DFT results

Formula & Symmetry & System & Theory & Remark & Result \\
\hline
α′-CoFe & - & In_{Co} defect, 1-in-16 replacement & BEEF-vdW & - & density of states N(E) averaged over approximately E_F ± 0.4 eV 0.877 states/eV per atom; spin polarization ratio near the Fermi energy -65.02 %; total magnetization of the cell 69.86 μ_B; max. atomic spin moment m_s 2.783 μ_B \\
Ba1 O3 Sn2 & Imma, no. 74 & (001) slab, film thickness 15.4 Å & DFT-HSE06 & - & electron affinity (EA) 3.0 eV \\
Fe2 Mn2 Ni1 Pd2 & I4mm, no. 107 & - & DFT-r2SCAN & - & density of states N(E) averaged over approximately E_F ± 0.4 eV 0.789 states/eV per atom; spin polarization ratio near the Fermi energy -14.35 %; highest zone-center phonon frequency of the computed cell 288.1 cm-1; max. atomic spin moment m_s 3.692 μ_B \\
Ge1 La1 Pd1 Si1 & Amm2, no. 38 & - & rev-vdW-DF2 & - & density of states N(E) averaged over approximately E_F ± 0.4 eV 0.408 states/eV per atom \\
C1 N3 Nb8 & P-3m1, no. 164 & P_{N} defect (site 2 of 2), 1-in-12 replacement & HSE12 & - & density of states N(E) averaged over approximately E_F ± 0.4 eV 0.323 states/eV per atom \\
Eu1 F1 Sb1 Zn1 & P4/nmm, no. 129 & (100) slab, film thickness 8.5 Å & DFT-PBEsol & - & valence band maximum below the vacuum level 2.9 eV \\
Hf3 O1 Zn1 & Cmcm, no. 63 & - & MACE-MPA-0 (machine-learned potential) & - & volume per atom 16 A^3/atom \\
ordered Si0.5Sn0.5 & I213, no. 199 & (001) slab, d_slab = 7.1 Å, hydrogen termination & DFT-r2SCAN & - & valence band maximum below the vacuum level 4.3 eV \\
Pd5AgP & P4/mmm & Cd substituting for Ag, 1 in 4 & HSEsol & - & density of states N(E) averaged over approximately E_F ± 0.4 eV 0.325 states/eV per atom \\
Cs1 Se3 V1 & C2221, no. 20 & Va_{Cs} (q = 0) defect, 40-atom supercell, elemental reference states & DFT (LDA) & doubtful: it includes the strain energy of another functional's geometry & defect formation energy 3.5 eV \\
Au1 In2 Pd1 & Fm-3m, no. 225 & (110) slab, film thickness 9.4 Å & DFT-PBEsol & - & E_vac − E_F 4.5 eV \\
Cr3 Hf1 N6 Ti2 & P3m1, no. 156 & V_{N} (q = 0) defect (site 2 of 6), 48-atom supercell, elemental reference states & SevenNet-l3i5 (machine-learned potential) & - & defect formation energy 2.3 eV \\
Ba1 Co1 Si2 & Pmmn, no. 59 & (100) slab, film thickness 3.9 Å & SevenNet-0 (machine-learned potential) & - & γ_surf 0.8 J m⁻² \\
Br6 Fr2 W1 & - & (111)-oriented slab, about 12 Å thick, orientation given in the ordered crystal's axes, with chlorine in place of the outermost bromine & DFT-r2SCAN & - & computed energy gap 0.0 eV \\
La4 Mg3 Y1 & P4/mmm, no. 123 & - & DFT-HSE06 & - & density of states N(E) averaged over approximately E_F ± 0.4 eV 0.970 states/eV per atom \\
Ca1 Cl1 Cs2 I3 & Immm, no. 71 & (100) slab, film thickness 10.7 Å & mBEEF & - & electron affinity (EA) 1.4 eV \\
LiNbO3-type magnesium titanate & R3c, no. 161 & Ga_{Ti} defect, 1-in-8 replacement & TASK & - & total magnetization of the cell 1 μ_B; max. atomic spin moment m_s 0.196 μ_B \\
C2 Nb2 Ti1 & C2/c, no. 15 & (110) slab, film thickness 17.8 Å & DFT-HSE06 & - & E_vac − E_F 3.5 eV \\
HfPtSi & P21/m & - & DFT-PBEsol & - & density of states N(E) averaged over approximately E_F ± 0.4 eV 0.279 states/eV per atom; VRH shear modulus G 108.2 GPa; Hill-averaged Young's modulus 276.7 GPa; Poisson's ratio from the Hill-averaged bulk and shear moduli 0.278; longitudinal sound velocity v_l (polycrystalline) 5.005 km s⁻¹; v_t (polycrystal) 2.775 km s⁻¹ \\
Al2 Au8 Y1 & C2/m, no. 12 & Zr_{Y} defect, 1-in-4 replacement & N12 & - & density of states N(E) averaged over approximately E_F ± 0.4 eV 0.306 states/eV per atom \\
C2 Ge3 & Imm2, no. 44 & - & DFT (LDA) & - & formation energy 0.5 eV per atom \\
Ba2 Cu1 O6 Po1 & Fm-3m, no. 225 & V_{Po} (q = 0) defect, periodic cell with 40 atoms & WC & - & density of states N(E) averaged over approximately E_F ± 0.4 eV 0.713 states/eV per atom \\
NiCu8Ga6 & R-3 & (0001) surface, 9.9 Å film & DFT-r2SCAN & - & E_vac − E_F 4.3 eV \\
ordered Mg0.4Zn0.6S0.8Se0.2 & I-4m2, no. 119 & (100) slab, film thickness 5.8 Å & optPBE-vdW & - & electron affinity (EA) 3.8 eV \\
Pt2Ni & I4/mmm & (100) surface, 4.1 Å film & DFT-HSE06 & doubtful & E_vac − E_F 4.7 eV \\
Cd1 Hg1 Mg1 S3 & Cm, no. 8 & Al_{Hg} defect (site 2 of 2), 1-in-4 replacement & DFT-r2SCAN & - & length of lattice vector a 21.09 Å; lattice constant b 4.191 Å; lattice constant c 6.617 Å; average nearest-neighbor distance at the 4-coordinate dopant site 2.281 Å; volumetric strain based on volume per atom -1.224 % \\
ordered YSc1.5In0.5N3 & Pmmm, no. 47 & - & r2SCAN+D3(BJ)-ATM & - & computed largest spacing between adjacent energy levels near the Fermi level 0.836 eV; computed HOMO-LUMO energy gap ΔE_HL 0.836 eV \\
Ca1 Co1 Ru1 Si2 & I-4m2, no. 119 & Ni_{Co} defect, 1-in-5 replacement & DFT-HSE06 & - & density of states N(E) averaged over approximately E_F ± 0.4 eV 0.348 states/eV per atom \\
InCdBr3 & Pnma & (010) surface, 8.1 Å film & HISS & - & valence band maximum below the vacuum level 6.7 eV \\
Cu1 Sb3 Sr2 Zn2 & P63/mmc, no. 194 & Zn_{i} (q = 0) defect, periodic cell with 48 atoms & DFT-r2SCAN & - & largest displacement of a host atom 0.033 Å \\
Ca1 Ge3 & - & (101)-oriented slab, ~13 Å thick & DFT-PBEsol & - & density of states N(E) averaged over approximately E_F ± 0.2 eV 0.426 states/eV per atom \\
Ga1 Rh1 Y1 & Pnma, no. 62 & (010) slab, film thickness 4.3 Å & PET-OMAD-S (machine-learned potential) & - & γ_surf 1.4 J m⁻² \\